Calculated properties

| Crystal | Space group | Theory | σ<sub>abs</sub>/V for a small spherical nanoparticle in water at λ = 400–700 nm [μm²/μm³] | σ<sub>abs</sub>/V for a small spherical nanoparticle in water at λ = 700–1350 nm [μm²/μm³] |
|---|---|---|---|---|
| tetragonal IrRuSi<sub>2</sub>Yb | I-4m2 | r2SCAN | 18 | 7.7 |